Computed values

* elpasolite Cs2NaLaCl6 [Fm-3m]: DFT-LDA TDDFT absorption depth at 30.4 nm 107.9 nm, TDDFT absorption depth at 58.4 nm 13.2 nm, TDDFT reflectance at 30.4 nm 0.33 %, TDDFT reflectance at 58.4 nm 5.3 %, ratio of the absorption depth at 30.4 nm to that at 58.4 nm 8.2
* Li3VS4 [I-42m]: r²SCAN TDDFT absorption depth at 30.4 nm 328.9 nm, TDDFT absorption depth at 58.4 nm 21.3 nm, TDDFT reflectance at 30.4 nm 0.07 %, TDDFT reflectance at 58.4 nm 6.2 %, ratio of the absorption depth at 30.4 nm to that at 58.4 nm 15.4
* TcRu2RhB6 [P-6m2]: DFT-LDA TDDFT absorption depth at 30.4 nm 20.6 nm, TDDFT absorption depth at 58.4 nm 5.3 nm, TDDFT reflectance at 30.4 nm 1.07 %, TDDFT reflectance at 58.4 nm 35.9 %
* BaCl3 [P21/m]: DFT-LDA TDDFT absorption depth at 30.4 nm 134.5 nm, TDDFT absorption depth at 58.4 nm 7.7 nm, TDDFT reflectance at 30.4 nm 0.41 %, TDDFT reflectance at 58.4 nm 15.0 %, ratio of the absorption depth at 30.4 nm to that at 58.4 nm 17.4
* Zr2Os5IrB [I4mm]: DFT-LDA TDDFT absorption depth at 30.4 nm 12.6 nm, TDDFT absorption depth at 58.4 nm 5.4 nm, TDDFT reflectance at 30.4 nm 2.03 %, TDDFT reflectance at 58.4 nm 30.6 %
* CsBCl4 [I41/amd]: DFT-LDA TDDFT absorption depth at 30.4 nm 181.7 nm, TDDFT absorption depth at 58.4 nm 11.1 nm, TDDFT reflectance at 30.4 nm 0.35 %, TDDFT reflectance at 58.4 nm 8.1 %, ratio of the absorption depth at 30.4 nm to that at 58.4 nm 16.4
* Ta3Mo2Rh3Si4 [Pm]: DFT-LDA TDDFT absorption depth at 30.4 nm 9.5 nm, TDDFT absorption depth at 58.4 nm 8.6 nm, TDDFT reflectance at 30.4 nm 1.74 %, TDDFT reflectance at 58.4 nm 29.6 %
* LiHS [Ama2]: DFT-LDA TDDFT absorption depth at 30.4 nm 433.6 nm, TDDFT absorption depth at 58.4 nm 26.5 nm, TDDFT reflectance at 30.4 nm 0.10 %, TDDFT reflectance at 58.4 nm 4.4 %, ratio of the absorption depth at 30.4 nm to that at 58.4 nm 16.4